First-principles data

reaction of adsorbed Ni(tmeda)Cl2 with adsorbed Al to give adsorbed Ni(tmeda)Cl and adsorbed AlCl on Ni(111), tmeda: tetramethylethylenediamine by RPBE//rev-vdW-DF2 (remark: no saddle was found on the path; further bonds break past the saddle) → activation energy along the proposed path, from separately adsorbed reactants 0.10 eV
*Al(CH3)2 + *RhCl3 → *Al(CH3)2Cl + *RhCl2 on the mixed Al/Rh-terminated RhAl(110) surface by optB88-vdW//rev-vdW-DF2 (remark: the same calculation in rev-vdW-DF2 missed its lab check; close to its periodic image, so may depend on the cell's size; no saddle, as the path falls straight to the products) → activation energy along the proposed path, from separately adsorbed reactants 0.03 eV
HI* + F* → HF* + I* over Ru(0001) at an F precoverage of 11.8 per nm², supercell area of 1.02 nm² by optB88-vdW//rev-vdW-DF2 (remark: the same calculation in rev-vdW-DF2 missed its lab check on clean surfaces' barriers; the barrier may be far too high, as the top wasn't joined to the reactant; a lower path, on which other bonds change too, may exist; no saddle, as the path falls straight to the products) → activation energy along the proposed path, from separately adsorbed reactants 0.35 eV